Simulation summary

[LDA] TaOs2In (space group Fm-3m, #225): mean atomic volume = 15.8 Å3/atom
[LDA] Sc2InYN4 (space group Cmmm, #65): mean atomic volume = 12.0 Å3/atom
[GGA-PBEsol] InAlAsSb (space group P-4m2, #115): mean atomic volume = 28.5 Å3/atom
[PET-OMat-S (machine-learned potential)] Ge7Si9 (space group P3m1): mean atomic volume = 21.8 Å3/atom